{"compound": "Al5Ga3P6Sb2", "space_group": "Cm, no. 8", "method": "HLE17", "electron effective mass m* [m_e]": 0.19}
{"compound": "Ag4AlGa3Te8", "space_group": "C2, no. 5", "method": "hybrid DFT (HSE06)", "electron effective mass m* [m_e]": 0.11}
{"compound": "24R-SiC", "experiment": "SiC (alpha, wurtzite, P63mc): electron mass = 0.6 m_e (300 K)", "method": "DFT (r2SCAN)", "electron effective mass m* [m_e]": 0.46}
{"compound": "Nb3TeI7", "space_group": "P3m1, no. 156", "method": "r2SCAN+D3(BJ)", "electron effective mass m* [m_e]": 0.91}
{"compound": "C16H16N2S4", "space_group": "P-1", "method": "rVV10", "remark": "doubtful", "electron effective mass m* [m_e]": 4.83}
{"compound": "BeHgPbSe4", "space_group": "I-4, no. 82", "method": "DFT (r2SCAN)", "electron effective mass m* [m_e]": 0.07}
{"compound": "C14H18Br2At2N2", "space_group": "P-1", "method": "r2SCAN+rVV10", "remark": "doubtful", "electron effective mass m* [m_e]": 4.68}
{"compound": "In3Ga2AlP6", "space_group": "Pm", "system": "at 6 GPa", "method": "DFT (PBEsol)", "electron effective mass m* [m_e]": 0.34}
{"compound": "WOBr4", "space_group": "I4, no. 79", "system": "-2.25% biaxial strain in the (001) plane", "method": "r2SCAN+rVV10", "electron effective mass m* [m_e]": 0.95}
{"compound": "K2InH5", "space_group": "P4/mmm", "method": "DFT (r2SCAN)", "electron effective mass m* [m_e]": 0.41}
{"compound": "wurtzite CdTe", "experiment": "CdTe (F-43m): electron mass = 0.11 m_e (density-of-states)", "method": "WC", "electron effective mass m* [m_e]": 0.06}
{"compound": "AlGaNb2O8", "space_group": "Cm", "system": "+1% uniaxial strain along [001]", "method": "DFT (PBEsol)", "remark": "doubtful", "electron effective mass m* [m_e]": 1.39}